First-principles data

HfSi5C6 (space group Pm), B substituting for C (site 2 of 6), 1 in 12
functional: hybrid DFT (HSE06)
remark: doubtful
net spin moment of the cell: 0.250 μB
largest spin moment on one atom: 0.061 μB

Ba2ZrTiO6 (space group Fm-3m), substitutional nitrogen impurity at the oxygen site (N_O), on 1 of 24 sublattice sites
functional: r2SCAN+D3(BJ)
net spin moment of the cell: 1 μB
largest spin moment on one atom: 0.580 μB

GaAlO3 (space group R32), neutral F interstitial, 40-atom cell
functional: DFT (PBE)
net spin moment of the cell: 1 μB
largest spin moment on one atom: 0.243 μB

zinc orthotellurate (Zn3TeO6) (space group R3), substitutional iron impurity at the zinc site (Fe_Zn) (site 1 of 3), 8.33% Fe substitution
functional: DFT (r2SCAN)
net spin moment of the cell: 4.074 μB
largest spin moment on one atom: 3.522 μB

cotunnite-type CaH2 (space group Pnma), neutral F interstitial, 24-atom cell
functional: PW91
remark: doubtful
net spin moment of the cell: 1 μB
largest spin moment on one atom: 0.080 μB

zinc-blende GaP (space group F-43m), neutral P vacancy, 32-atom cell
functional: DFT (LDA)
remark: doubtful
net spin moment of the cell: 0.000 μB
largest spin moment on one atom: 0.000 μB

MgZn5S4Te2 (space group P3m1), N substituting for S (site 1 of 4), 25% N
functional: PBEsol+U
remark: doubtful: the moment doesn't fit the electron count, so bands are partly filled on this k-mesh
net spin moment of the cell: 0.640 μB
largest spin moment on one atom: 0.446 μB

MnBi2Te4, substitutional tin impurity at the bismuth site (Sn_Bi) in a sheet, 12.5% Sn substitution
functional: DFT (r2SCAN)
net spin moment of the cell: 19 μB
largest spin moment on one atom: 4.374 μB

K3ClI2 (space group P-3m1), substitutional sulfur impurity at the iodine site (S_I), on 1 of 8 sublattice sites
functional: hybrid DFT (HSE06)
net spin moment of the cell: 1 μB
largest spin moment on one atom: 0.512 μB

Mg5Se2Te3 (space group C2/m), neutral Te vacancy (site 2 of 2), 40-atom cell
functional: mBJ
remark: doubtful
net spin moment of the cell: 0.000 μB

Ge3Si3N8 (space group P-6), C substituting for N (next to 3 Ge), 1 in 16
functional: DFT (PBEsol)
net spin moment of the cell: 1 μB
largest spin moment on one atom: 0.365 μB

Hf2ZrS2Se4 (space group Cm), substitutional arsenic impurity at the sulfur site (As_S), on 1 of 6 sublattice sites
functional: r2SCAN+rVV10
remark: doubtful
net spin moment of the cell: 0.135 μB
largest spin moment on one atom: 0.028 μB